Simulation summary

* PdAu (space group #12): r2SCAN real dielectric function ε_1(633 nm) -8.1, imaginary part of the relative permittivity at 633 nm 17
* Au3SnSb (space group P21/m): r²SCAN+rVV10 real dielectric function ε_1(633 nm) -2.4, imaginary part of the relative permittivity at 633 nm 20
* Yb₂MgSi₂ (space group #127): r2SCAN real dielectric function ε_1(633 nm) 5.4, imaginary part of the relative permittivity at 633 nm 12
* Y2Ag2Sn (space group P4/mbm): r2SCAN real dielectric function ε_1(633 nm) 3.5, imaginary part of the relative permittivity at 633 nm 18
* HoAuGe (space group #186): r2SCAN real dielectric function ε_1(633 nm) 24, imaginary part of the relative permittivity at 633 nm 30
* Y₃Ag₂Sn₄ (space group #12): r2SCAN real dielectric function ε_1(633 nm) 5.6, imaginary part of the relative permittivity at 633 nm 22
* Ba₂Rh₂Cu (space group #71): r2SCAN real dielectric function ε_1(633 nm) 2.9, imaginary part of the relative permittivity at 633 nm 17
* PtSn₂Bi₂Se₂ (space group #12): r²SCAN+rVV10 real dielectric function ε_1(633 nm) 6.8, imaginary part of the relative permittivity at 633 nm 23
* Ce₃GaBr₃ (space group #221): r²SCAN+rVV10 real dielectric function ε_1(633 nm) -0.51, imaginary part of the relative permittivity at 633 nm 8.0
* CuAg₂Al₆ (space group #71): r2SCAN real dielectric function ε_1(633 nm) 2.3, imaginary part of the relative permittivity at 633 nm 8.2
* HfRh₄In₃ (space group #139): r2SCAN real dielectric function ε_1(633 nm) 7.3, imaginary part of the relative permittivity at 633 nm 22
* Pd5Cd (space group Cmmm): r2SCAN real dielectric function ε_1(633 nm) -12, imaginary part of the relative permittivity at 633 nm 18